formula; symmetry; system; theory; remark; principal ¹⁴N hyperfine value (smallest in size) [MHz]; principal ¹⁴N hyperfine value (middle in size) [MHz]; principal ¹⁴N hyperfine value (largest in size) [MHz]; core-polarization part of the isotropic ¹⁴N hyperfine coupling [MHz]
β-silicon nitride; -; Sb(N), charge -3, spin 1/2, on the N site with 3 Si at a mean 1.74 Å, about C1 symmetry, nucleus: N with 3 Si at 1.71 to 1.82 Å, 4.61 Å from the atom with the most spin; HSE06 hybrid DFT; this charge is never the stable one; 10.0; 10.1; 13.6; -0.86
wurtzite gallium nitride; P63mc; Li(Ga), charge -1, spin 1/2, about C3v symmetry, nucleus: N with 3 Ga at 1.88 to 1.90 Å and 1 Li at 1.96 Å, 3.44 Å from the atom with the most spin, mean of 3 alike; HSE06 hybrid DFT; -; 0.70; 0.71; 4.43; -1.14